- N* on Ru(0001) in the presence of 3.1 adsorbed Me-amd per nm², 1.59 nm² cell, Me-amd: N,N'-dimethylacetamidinate: r2SCAN+rVV10//rev-vdW-DF2 (remark: the same calculation in rev-vdW-DF2 missed its lab check on clean surfaces) formation energy (reference species: NH3(g), H2(g)) -0.26 eV
- clean Cu2O(111) surface, N atom (in C8H21N2Si; bonded to 2 C and Si) of reacted SiH2(NEt2)2 (split into C8H21N2Si (on Cu and O) and H (on Cu)), adsorption density 0.81 nm⁻²: r2SCAN ΔSCF on r2SCAN+rVV10 geometries (remark: not checked against measurements; another termination may be more stable; the surface is metastable, as it has a lower form; includes a rearrangement of the slab; other products may be lower) N 1s XPS binding-energy shift relative to N bonded to 2 C and Si in gaseous bis(diethylamino)silane (BDEAS) 0.38 eV, initial-state part of the N 1s shift (relative to N bonded to 2 C and Si in gaseous SiH2(NEt2)2) 1.66 eV, final-state (screening) part of the N 1s shift (relative to N bonded to 2 C and Si in gaseous SiH2(NEt2)2) -1.28 eV
- tetragonal MoSi2 [I4/mmm], vacancy-mediated Sc diffusion, on the Mo sublattice, in a pair with one Mo vacancy: r2SCAN (remark: this method missed its lab check; may not be converged with the cell's size; an upper bound) activation energy of diffusion at a fixed vacancy concentration 6.10 eV
- Q³ α-cristobalite SiO2(101) surface (4.9 SiOH nm⁻²), gain peak (mostly the O-H stretch of OH bonded to Hf) in the infrared difference spectrum (after less before, reacting groups only, field normal to the surface, 20 cm-1 line width) of the step Hf-O-H* + TiCl4 → Hf-O-TiCl3* + HCl (earlier: HfCl4 binds at O-H and loses Cl as HCl, then H2O replaces the grafted group's Cl with OH, releasing HCl (three times)), computational cell 1.6 nm² in area: r2SCAN+rVV10 (remark: not checked against measurements; the product may have lower forms) IR intensity gained per cell (single-line equivalent at equal height) 31 km/mol
- Si0.5Ge0.5(100)-(2×1), with one Cl on each dimer atom, surface Ge atom (bonded to 2 Si and Ge, and to C of the adsorbate; 1.9 Å below the adsorbate-free surface's top heavy atom) beside reacted ZnEt2 (split into C2H5ClZn (with Cl from the slab, on Cl) and C2H5 (on Ge)), coverage 0.82 per nm²: r2SCAN ΔSCF on r2SCAN+rVV10 geometries (remark: its lab check passed, but had no case like this; one random arrangement of the alloy; a 3p hole stands in for the 3d one; other products may be lower) BE(Ge 3d5/2) relative to E_vac of the surface prior to adsorption (single-line experimental calibration) 34.97 eV, Ge 3d5/2 relative binding energy (substrate line set to zero) -0.01 eV, initial-state term of ΔEB(Ge 3d5/2) relative to the substrate line -0.17 eV, final-state (screening) contribution to the Ge 3d5/2 binding energy shift from the substrate line 0.16 eV
- InGaZnO4 (amorphous, surface OH: 6.9 nm⁻²), band of the symmetric C-H stretch of CH3 bonded to C (3 modes per cell) at the reacting site before the step O-SiH2(NHtBu)* + H2O → O-SiH2(OH)* + tBuNH2 (earlier: SiH2(NHtBu)2 binds at O-H and loses NHtBu as tBuNH2), computational cell 1.2 nm² in area: r2SCAN+rVV10 (remark: such values missed their lab check in r2SCAN+rVV10; one small patch, and a learned potential made the glass) intensity-weighted mean harmonic frequency 2993 cm⁻¹, 0→1 transition wavenumber (Morse oscillator estimate) 2863 cm⁻¹, vibrational wavenumber in the harmonic approximation with hydrogen exchanged for deuterium 2151 cm⁻¹
- monoclinic HfO2 [P21/c], C-Ca pair (CO–CaHf), charge 0, spin 1, on the O site with 3 Hf at a mean 2.08 Å, about C1 symmetry, nucleus: O with 1 C at 1.33 Å, 2 Hf at 2.11 to 2.80 Å and 1 Ca at 2.25 Å, 1.33 Å from the atom with the most spin: HSE06 smallest-magnitude principal value of the ¹⁷O hyperfine tensor 10.6 MHz, intermediate-magnitude principal value of the ¹⁷O hyperfine tensor -17.6 MHz, largest-magnitude principal value of the ¹⁷O hyperfine tensor -31.3 MHz, core contribution to the ¹⁷O Fermi contact term 18.4 MHz
- the aqueous cleavage of the Si-O bond of Si(CH3)3-OSiH3 (a cluster model of a low-k organosilicate) by H3PO4 with H3O⁺, 3 further explicit waters, etchant at 1 mol/L, its parts already together, direct path with no adduct: r2SCAN-D4/SMD//B3LYP-D4 (remark: this method missed its lab check) Gibbs free energy of the transition state (Si–O formation, Si–O cleavage and 2 H transfers) relative to the separated reactants at 25 °C 101.0 kJ/mol, Gibbs free energy change from the separated reactants to the product complex at 25 °C 25.8 kJ/mol
- WCl5/wurtzite ZnO(10-10) adsorption system, fluorinated surface with 11.9 fluorine atoms/nm², undissociated, 0.75 molecules/nm²: r2SCAN+rVV10 (remark: partly dissociated, with a bond stretched by over 18%; the surface is metastable, as it has a lower form; at best metastable, as a reacted form is lower in r2SCAN+rVV10; a bond of the surface opens) shortest bond from adsorbate Cl to surface Zn 2.32 angstrom, shortest bond from adsorbate W to surface O 1.83 angstrom, largest-magnitude change in W-Cl bond length on adsorption (signed) 0.496 angstrom
- Co(CO)4 adsorbate on the CoAl(110) slab with mixed Al–Co termination and a pre-existing adlayer of 3.3 C2H5 units per nm², slab area 0.91 × 10⁻¹⁴ cm² per cell: rev-vdW-DF2 (remark: this method missed its lab check on clean surfaces; it may split as it lands) ΔE_ads (negative for stable adsorption) -4.13 eV
- sp²-bonded amorphous BN, reaction B-N + HCl → B-Cl + H-N of one molecule with one B-N bond, one bond chosen for a low-lying TS, d(B–N) = 1.45 Å, ∠B–N–B = 112° and 115° from this bond, 3 N on the attacked B, 3 B on the leaving N: rev-vdW-DF2 on r2SCAN+rVV10 geometries (remark: the same calculation in r2SCAN+rVV10 missed its lab check on reaction energies; the glass is a bond-switching model; the molecule falls apart with next to no barrier; the attacked bond doesn't fully break) overall reaction energy from the free gas molecule and guest-free glass to the product (negative if downhill) -0.98 eV
- cubic GaP, Si-vacancy pair (SiGa–VP), charge +1, spin 1/2, about Cs symmetry, nucleus: P with 1 Si at 2.29 Å and 3 Ga at 2.39 Å, 2.29 Å from the atom with the most spin, mean of 2 alike: DD-PBE0 on HSE06 geometries (remark: this charge is never the stable one) Voronoi atomic spin population ρ 0.049 electrons
- transition state for the gas-phase protolysis reaction RuF5 + HBr → RuBrF4 + HF, quartet path: ωB97X-D3(BJ) absolute value of the imaginary frequency 785 cm⁻¹, sum of Hirshfeld charges on the atoms of the first reactant -0.16 e, Nα − Nβ on the first reactant fragment 2.99
- a single Re adatom on bare GaN(10-10), unreacted with the surface: PBEsol (remark: the same calculation in r2SCAN+rVV10 missed its lab check; rests on an intact structure that is metastable against reacting with the surface) E_bind vs. free atom (> 0 if bound) 4.00 eV
- vitreous Si4O5N2, reaction Si-N + H2 → Si-H + H-N of one molecule with one Si-N bond, one 1.84 Å bond taken as a low-TS, low-product site, its attacked Si bound to 3 O and 1 N and its leaving N bound to 3 Si at 110° and 142° to the bond: r2SCAN on r2SCAN+rVV10 geometries (remark: barely checked against measurements; a learned potential made the glass; probably about 0.2 eV too low, to judge by coupled cluster on molecules) E(TS) − E(free molecule) − E(empty glass) 1.32 eV, energy barrier relative to the most stable pre-reaction complex at the bond 0.89 eV
- indium-doped Si3Ge (P-4m2) containing 1.9×10²⁰ cm⁻³ of substitutional In_Si (0.521% of that sublattice), ordered alloy, periodic neutral dopants, site beside 2 Si and 2 Ge, undoped r2SCAN lattice, site symmetry mm2: r2SCAN (remark: not checked against measurements; another form is close in energy, and other methods may prefer it) SOC correction to EV − EF in a rigid-band model of the pristine host at equal hole density 0.035 eV
- Mo [Im-3m], B-H pair (interstitial B and interstitial H), 108-site supercell: RPBE on rescaled r2SCAN geometries (remark: not checked against measurements) E_bind for the most energetically favourable geometry found (positive if bound) 0.082 eV
- cubic C [Fd-3m], titanium replacing carbon at the Shockley partial of 90° character, Burgers vector 1/6⟨112⟩, line along ⟨110⟩, glide plane (111), core structure: glide set, with the double-period reconstruction, one defect per 10.1 Å of line: HSE06 on r2SCAN geometries (remark: the same calculation in r2SCAN missed its lab check in Si) Eb to the dislocation (q = 0, Eb > 0 attractive) 4.07 eV, Eb to the dislocation (q = -1, Eb > 0 attractive) 4.90 eV
- cubic PtAl2 [Fm-3m], S interstitial (S_i), S_Pt plus the kicked-out Pt atom, p_S2 = 1 bar, competing compounds not considered: PBEsol on rescaled r2SCAN geometries (remark: not checked against measurements; the lowest interstitial has a host atom off its site, which may take a high barrier to reach; in the undisturbed crystal it would dissolve less, bind to vacancies much more strongly and perhaps move faster; beyond the dilute limit, so only a formal value) log₁₀ solubility of S (S/host atomic ratio) at 100 °C 11.0, log₁₀ solubility of S (S/host atomic ratio) at 400 °C 4.3, log₁₀ solubility of S (S/host atomic ratio) at 800 °C 1.3
- CaF2(111), reaction Ca* + F* + C2H6(g) → Ca(C2H5)* + HF(g) at a top Ca atom (originally bonded to 7 F), 1.52 nm² cell: HSE06-D3(BJ)//r2SCAN+rVV10 (remark: not checked against measurements) energy of reaction for ligand uptake 3.18 eV
- β-ZrF4(100) with one added ZrF4 unit, reaction ZrH2* + F* + H2(g) → ZrH3* + HF(g) at the added Zr atom (originally bonded to 6 F), periodic surface cell, 1.54 nm² in area: ωB97M-V//r2SCAN+rVV10 (remark: not checked against measurements) energy of reaction for ligand uptake 2.03 eV
- (0001)-oriented β-Si3N4 covered by NH2 and NH species at respective areal densities of 6.0 and 6.0 per nm², etch step (*N)SnF3 + HF(g) → *NH + SnF4(g) (HF breaking the last Sn-N back bond; once the site has reacted with 2 HF; Sn in place of the reacting Si atom; the site also has a dative bond to *NH; the site also has a dative bond to *NH2), simulation box with 1.50 nm² in-plane area: RPBE//r2SCAN+rVV10 (remark: r2SCAN+rVV10 missed its lab check on barriers) intrinsic activation barrier (referenced to the adsorbed reactants) 1.37 eV, overall energy barrier (largest increase from any state to a subsequent one, including desorption) 1.37 eV
- 4H-SiC, Si-F pair (Si_C–F_i), 4H polytype, charge 0, spin 1/2, on the hexagonal site of C, about Cs symmetry, nucleus: Si with 3 C at 1.87 to 1.88 Å and 1 Si at 2.18 Å, 2.18 Å from the atom with the most spin, mean of 2 alike: r2SCAN on HSE06 geometries (remark: this charge is never the stable one) Voronoi atomic spin population ρ 0.017 electrons
- O vacancy with added N near the amorphous ZrO2/amorphous SiO2 interface, 0.3 angstroms inside the ZrO2 (amorphous) from interface 1: r2SCAN (remark: one site in one model; a lower structure may be missing; not checked against measurements) E_reaction (passivation, N2 reservoir) at EF = E_midgap of amorphous ZrO2, negative for exothermic -0.20 eV, passivation reaction energy with NH3 as source and 3/2 H2 as by-product, EF at mid-gap of amorphous ZrO2 (negative if exothermic) 0.79 eV
- zinc-blende CdS [F-43m], Fe interstitial (Fe_i): HSE06 minimum Fe–S interatomic distance in charge state +2 2.40 angstrom, minimum Fe–S interatomic distance in charge state +1 2.28 angstrom
- NiSi [Pnma], Rh migration by the vacancy mechanism, on Ni's site, paired with a vacancy of Ni, axes b < a < c: r2SCAN (remark: not checked against measurements; activation energies built on it missed their lab check) diffusion barrier along [010] 2.67 eV, upper limit on the migration energy for diffusion in all three dimensions 2.76 eV, maximum saddle-point energy of the dopant-moving jumps, with the lowest dopant–vacancy pair as zero 2.67 eV
- tetragonal Al3Ti [I4/mmm], C-vacancy pair (C_i–v_Al), Al vacancy on the 4d site, D0_22 structure: RPBE (remark: not checked against measurements) ΔEf relative to the most stable C site (Al-rich limit set by E_f = 0 for a native defect) 2.19 eV, ΔEf relative to the most stable C site (Ti-rich limit set by E_f = 0 for a native defect) 1.59 eV, relative formation energy of C (most stable site = 0) at chemical potentials midway between the two limits 1.89 eV
- the reaction Ta((CH3)3CN)(N(CH3)2)2N* + H* → Ta((CH3)3CN)(N(CH3)2)N* + HN(CH3)2* on N-terminated ε-TaN(10-11): rev-vdW-DF2 (remark: this method missed its lab check) activation barrier from reactants adsorbed at infinite separation 1.75 eV
- amorphous In-Ga-Zn oxide (In:Ga:Zn = 3:1:2), O atom (bonded to 2 In and 2 Zn; 2.91 Å from the defect) at an O vacancy holding one H (charge -1; as H on metal; the missing O was bonded to 1 In and 2 Zn; nearest metals Zn at 1.8 Å, Zn at 2.0 Å, In at 2.1 Å, In at 3.3 Å and Ga at 3.4 Å): LAK on r2SCAN geometries (remark: such values missed their lab check; a learned potential made the glass; it may ionize in a larger cell; metals trap two of the electrons, and in HSE06 such forms are almost never as stable as charge +1) oxygen-17 quadrupolar coupling C_Q 2.57 MHz
- the gas-phase silylation ReF6 + Si2H6 → Re(SiH3)F5 + SiH3F: PBE0-D3(BJ) on a saddle from the learned potential OrbMol-v2 (remark: not checked against measurements; DFT didn't confirm this saddle; strong spin-orbit coupling is left out) electronic energy of the doublet transition state relative to the separated reactants 114.7 kJ/mol
- fifth intermediate in the aqueous cleavage of the Si-N bond of Si(NH2)F2-N(SiH3)2 (a cluster model of silicon nitride) by HO2⁻ (keeping its O-O bond), 3 further explicit waters, etchant at 1 mol/L, associative path; at this point: adduct: ωB97M-V/SMD//B3LYP-D4 Wiberg index of the scissile Si–N bond to the leaving group 0.39, IAO-derived charge of the silicon center 1.85 e, IAO atomic charge on the departing N atom -1.09 e
- monoclinic (P21/c) Hf0.5Zr0.5O2 with Ga on 9.38% of the cation sites and P on 9.38% of the cation sites, stress-free, one quasi-random Hf13Zr13Ga3P3O64 cell: HSE06 direction-averaged clamped-strain static permittivity 18.1, smallest principal component of the clamped static dielectric tensor 15.5, intermediate principal clamped static permittivity ε^S 17.1, highest principal component of the static clamped-strain permittivity 21.8